DFT results

We ran SevenNet-0 (machine-learned potential) on Ba2LiSbO4 (P4/mmm) and found that its energy of formation is -1.89 eV per atom. When TiWCo3Al3 (R-3m) is calculated with MACE-MPA-0 (machine-learned potential), the energy of formation is -0.18 eV per atom. When ordered PbSnS1.5Te0.5 (Pmmm) is calculated with BLYP (remark: doubtful: it includes the strain energy of another functional's geometry), the energy of formation is -0.49 eV per atom. We ran revTPSS on RuCo2PtSi8 (P2/m) (remark: doubtful: it includes the strain energy of another functional's geometry) and found that its energy of formation is -0.46 eV per atom. When Sn5SbAs6 (Cm) is calculated with PBE, the energy of formation is 0.02 eV per atom. When LaSbO3 (P21/m) is calculated with RPBE (remark: doubtful: it includes the strain energy of another functional's geometry), the energy of formation is -2.15 eV per atom. When TiV2NbO8 (Cmm2) is calculated with SCAN (remark: doubtful: it includes the strain energy of another functional's geometry), the energy of formation is -2.89 eV per atom. We ran rSCAN on CuCrTe2 (P-3m1) (remark: doubtful: it includes the strain energy of another functional's geometry) and found that its energy of formation is -0.20 eV per atom. We ran PBE on La2CrFeO6 (R-3) (remark: doubtful: it includes the strain energy of another functional's geometry) and found that its energy of formation is -2.36 eV per atom. We ran MACE-MPA-0 (machine-learned potential) on CrWSb2 (P-3m1) (remark: doubtful: it relaxed to a cell whose proportions differ from the given one's by over 8%) and found that its energy of formation is 0.41 eV per atom. When TaGeSi (Cm) is calculated with MACE-MPA-0 (machine-learned potential), the energy of formation is -0.28 eV per atom. We ran PBEsol on Cu2CdSiSe4 (I-4) and found that its energy of formation is -0.35 eV per atom. We ran r²SCAN on LaYAl2O6 (P4/mmm) (remark: doubtful: it includes the strain energy of another functional's geometry) and found that its energy of formation is -3.57 eV per atom. When a 2D slab of Mo3SnSe8 is calculated with r²SCAN (remark: doubtful: it includes the strain energy of another functional's geometry), the energy of formation is -0.39 eV per atom. We ran MACE-MPA-0 (machine-learned potential) on MgCuO2 (P-6m2) and found that its energy of formation is -1.68 eV per atom. When Ti3C2Ta (P63/mmc) is calculated with r²SCAN, the energy of formation is -0.70 eV per atom. We ran RPBE+D3 on InAg7O4 (C2/m) (remark: doubtful: it includes the strain energy of another functional's geometry) and found that its energy of formation is -0.11 eV per atom. We ran LDA on CuInSn2P4 (I-4) (remark: doubtful: it includes the strain energy of another functional's geometry) and found that its energy of formation is -0.12 eV per atom. We ran LDA on ZnSiN2 (P-6m2) and found that its energy of formation is 0.05 eV per atom. We ran WC on Ni2Ge3 (P-3m1) (remark: doubtful: it includes the strain energy of another functional's geometry) and found that its energy of formation is -0.12 eV per atom. We ran SevenNet-0 (machine-learned potential) on HgGa3 (P63/mmc) (remark: doubtful: it relaxed to a cell whose proportions differ from the given one's by over 8%) and found that its energy of formation is 0.07 eV per atom. We ran SevenNet-l3i5 (machine-learned potential) on MoTaNbC3 (I4mm) and found that its energy of formation is -0.36 eV per atom. We ran PBE+D3 on NaOH (Pbcm) and found that its energy of formation is -1.47 eV per atom. In the lab, NaOH (rhombic, Cmcm) shows a formation enthalpy of -425 kJ/mol (298 K). When CoPd (C2/m) is calculated with PET-OMat-S (machine-learned potential), the energy of formation is 0.05 eV per atom.